DFT results

Crystal	System	Method	Remark	Result
amorphous Ga-Zn-O with Ga:Zn = 1:5	O atom (bonded to 2 Ga and 1 Zn; 3.00 Å from the defect) at an O vacancy holding two H (charge +2; as one H on metal and a hydroxyl; the missing O was bonded to 1 Ga and 3 Zn; nearest metals Ga at 1.8 Å, Zn at 1.9 Å, Zn at 2.5 Å, Ga at 3.2 Å and Zn at 3.2 Å)	r²SCAN	not checked against measurements; a learned potential made the glass; without the cell's charged background, about 0.2 eV higher per unit of positive charge; with the core hole its sign may differ	initial-state O 1s binding-energy shift (relative to its element's mean in the defect-free film) 0.10 eV; initial-state O 1s binding-energy shift (relative to the same atom without the defect) 0.00 eV
Si(111) surface with each topmost Si atom capped by one CH3	Ru atom (in HO2Ru; bonded to H and 2 O, and to C of the surface) of reacted RuO4 (split into HORu (with H from the slab, on C) and 3 × O (on Si)), areal coverage of 0.87 per square nanometer	r2SCAN on r2SCAN+rVV10 geometries	other products may be lower; less sure, as electrons probably drifted into a level that the hole pulls down	Bader charge of Ru (with the core hole, counting its charge) 0.74 e; adsorbate's gain of Bader electrons with the core hole (which overstates the charge transfer) 0.73
gas-phase dissociative ionization e⁻ + BMe2(dmae) → BMe2 + dmae⁺ (rearranged) + 2 e⁻	dmae: 2-dimethylaminoethoxo	B2GP-PLYP-D3(BJ)//ωB97X-D3(BJ)	not checked against measurements	thermochemical threshold energy at 0 K 10.50 eV
amorphous phase of In-Ga-Zn-O with 2:3:1 cation stoichiometry	Ga atom (bonded to 5 O; 3.78 Å from the defect) at interstitial H (charge -1; as a hydroxyl; nearest metals Ga at 2.5 Å, In at 2.6 Å, In at 2.7 Å, In at 3.0 Å and In at 3.2 Å)	LAK on r2SCAN geometries	such values missed their lab check; a learned potential made the glass; it may ionize in a larger cell; metals trap two of the electrons, and in HSE06 such forms are almost never as stable as charge +1; the sign means little, as η is near 1	quadrupole coupling C_Q of ⁷¹Ga -6.5 MHz